Simulation summary

crystal & functional & remark & dissociation energy at 0 K [eV] \\
\hline
gas-phase dissociation Si(allyl)F3⁻ → Si(allyl)F2 + F⁻ & ωB97M-V//ωB97X-D3(BJ) & not checked against measurements; the ion is at best metastable & 2.67 \\
NH2⁻ loss from MoF5(NH2)⁻ to form MoF5 in the gas phase & ωB97M-V//ωB97X-D3(BJ) & not checked against measurements & 5.07 \\
gas-phase dissociation TaMe3⁺ → TaMe2⁺ + CH3 & ωB97M-V//ωB97X-D3(BJ) & not checked against measurements & 3.55 \\
gas-phase dissociation SiH3(vinyl)⁺ → SiH3 + C2H3⁺ & ωB97M-V//ωB97X-D3(BJ) & not checked against measurements & 2.87 \\